At the PBEsol+D3(BJ) level, In5AlP5Sb (P3m1) (remark: doubtful: it includes the strain energy of another functional's geometry) shows an energy of formation of -0.13 eV/atom. According to DFT (PBEsol), NpCu4Al8 (I4/mmm) (+4.5% (001) biaxial strain) has a volume of 15.8 Å³/atom.